At the r²SCAN+rVV10 with HSE06 band edges level, a N monovacancy (V$_{\mathrm{N}}$) in C$_{7}$H$_{7}$NO$_{6}$Sr [P-1, no. 2] shows a unpaired electrons (charge +1) of 2. According to r²SCAN with HSE06 band edges, interstitial Al in Al2Mo3O12 [Pbcn] has a unpaired electrons (charge +1) of 2. According to r²SCAN with HSE06 band edges, Ba on the Y site (Ba$_{\mathrm{Y}}$) in tetragonal Ba$_{2}$YTaO$_{6}$ has a unpaired electrons (charge +2) of 1. At the r²SCAN with HSE06 band edges level, Nb on Hf's site in pyrochlore La2Hf2O7 [Fd-3m] shows a unpaired electrons (charge -1) of 0.00. At the r²SCAN with HSE06 band edges level, interstitial Sc in Y3ScO6 [R-3] shows a unpaired electrons (charge +1) of 0.00. According to r²SCAN+rVV10 with HSE06 band edges, a substitutional Mg impurity at the Li site (Mg$_{\mathrm{Li}}$) in lithium thallium titanium sulfide Li$_{3}$TlTiS$_{4}$ [P-43m, no. 215] (remark: further charges may be stable) has a unpaired electrons (charge -1) of 2. According to r²SCAN with HSE06 band edges, C on N's site in SrWON2 [P1] (site 1a at 1.0 0.03 0.5) has a unpaired electrons (charge +1) of 2. According to r²SCAN with HSE06 band edges, a W monovacancy (V$_{\mathrm{W}}$) in silver tungsten oxide Ag$_{2}$W$_{2}$O$_{7}$ [P-1, no. 2] (2i Wyckoff site with reduced coordinates (0.23, 0.25, 0.72)) has a unpaired electrons (charge -4) of 2. According to r²SCAN with HSE06 band edges, Hf vacancy in Na2HfSi2O7 [P-1] has a unpaired electrons (charge +2) of 2. According to r²SCAN with HSE06 band edges, the O self-interstitial (O$_{\mathrm{i}}$) in Y$_{2}$(CO$_{3}$)$_{3}$ [I2$_{1}$3, no. 199] has a unpaired electrons (charge -1) of 1. According to r²SCAN+rVV10 with HSE06 band edges, a substitutional S impurity at the O site (S$_{\mathrm{O}}$) in WO(P$_{2}$O$_{7}$) [C2/m, no. 12] (4i Wyckoff site with reduced coordinates (0.01, 0, 0.76)) has a unpaired electrons (charge +1) of 1 and a unpaired electrons (charge 0) of 0.00. At the r²SCAN with HSE06 band edges level, a substitutional W impurity at the Ta site (W$_{\mathrm{Ta}}$) in aluminum tantalum oxide AlTaO$_{4}$ [C2/m, no. 12] shows a unpaired electrons (charge -1) of 2.